ordered Cs0.5K0.5Br0.5I0.5 (R3m)
functional: r2SCAN
mean high-frequency relative permittivity: 2.597
n_avg (long-wavelength limit, mean over directions): 1.611
optical birefringence (extraordinary minus ordinary): 0.006

HfCu4Au (F-43m), on the lattice of HfNi4Au
functional: OFR2
density of electronic states g(E) within roughly 0.2 eV on either side of the Fermi level: 0.516 states/eV per atom